Computed values

r2SCAN gives diffusion of the pair of substitutional Cl and a vacancy on Si sites along the coincidence interface of Si-terminated NiSi2(111) with Ti-terminated TiN(111) (matched at 7:12 surface cells, rotated by 10.9°, TiN strained by -2.8% and -2.8%) (remark: this method missed its lab check; an idealized interface) a segregation energy referenced to the identical defect in bulk NiSi2 (negative values favor segregation) of -0.86 eV.
PBEsol on rescaled r2SCAN geometries gives a free-standing (10-11) slab, 1.07 nm thick, of VSi2 [P6222] (23 atomic planes thick, silicon outermost on each side, initially 0.60 Å from the silicon plane beneath, conduction along [11-2-3] at 300 K) (remark: not checked against measurements; functionals differ widely on its moments) a width-normalized ballistic conductance of 3.85 G₀/nm, a Sharvin conductance per unit cross section G_Sh/A of 0.278 ×10¹⁵ S/m², a per-area ballistic conductance ratio (G/A)/(G/A)_bulk of 0.593 and a σ/σ_bulk in the constant relaxation time approximation with τ = τ_bulk of 0.303.
ωB97M-V/SMD//B3LYP-D4 with no outer waters gives [VF5(H2O)]⁻(aq) (S = 1/2 state in an octahedral environment) an orbital energy of the HOMO of -10.259 eV, a LUMO energy (may be a diffuse state) of -0.863 eV, an implicit-solvent free energy of solvation of -283.3 kJ/mol and a dipole moment (origin at the center of mass) of 7.54 D.
PBEsol predicts that the band of the bend of SiH bonded to Ge and two Si (2 modes per cell) beside the reacting site before the step GeH4(g) → GeH3* + H* (at two bonded surface atoms (bare Ge and bare Ge)) on otherwise H-covered Si(110) (1.3 nm² cell) has an intensity-weighted harmonic frequency ΣI_iω_i/ΣI_i of 583 cm-1.
HSE06 gives a V_Si-Sn_Ge pair in zinc blende SiGe [F-43m] (an ordered alloy, charge -1, spin 1/2, about Cs symmetry, nucleus: Si with 4 Ge at 2.39 to 2.40 Å, 7.14 Å from the atom with the most spin, mean of 2 alike) (remark: sensitive to the k-mesh; the isotropic part lacks core polarization) a ²⁹Si principal hyperfine coupling constant (smallest in magnitude) of -3.10 MHz, a ²⁹Si principal hyperfine coupling constant (intermediate in magnitude) of -3.28 MHz and a largest-magnitude principal component of A(²⁹Si) of -8.43 MHz.
r2SCAN+rVV10 predicts that SiF4 adsorbed on bare bixbyite In2O3(111) (coverage 0.56 per nm², intact) (remark: at best metastable, as a reacted form is lower in r2SCAN+rVV10) has a q_ads (Bader, net) of -0.05 e and an E_vac(after adsorption) − E_vac(before adsorption) of 0.60 eV.
r2SCAN predicts that the V_Mo–F complex in MoC [P-6m2] (remark: not checked against measurements) has a log10 of the vacancy-to-host-atom ratio at which half of the fluorine is trapped at 100 °C of -54.6, a log10 of the vacancy-to-host-atom ratio at which half of the fluorine is trapped at 400 °C of -30.6 and a log10 of the vacancy-to-host-atom ratio at which half of the fluorine is trapped at 800 °C of -19.5.
r2SCAN+rVV10 predicts that a C atom (bonded to H and 2 C, and to 2 Pd of the surface) of intact adsorbed Ru(EtCp)2 on bare Pd(111) (coverage 0.95 per nm²) (remark: partly dissociated, with a bond stretched by over 18%) has an interatomic distance between bonded C and H atoms of 1.11 Å, a lower end of the C–C bond-length range of 1.46 Å, a max. C-C bond distance of 1.47 Å, a distance from C to the nearest surface Pd atom of 2.22 Å, a C-Pd bond length to surface (max) of 2.45 Å and a z − z(top heavy atom of the adsorbate-free surface) of 1.9 Å.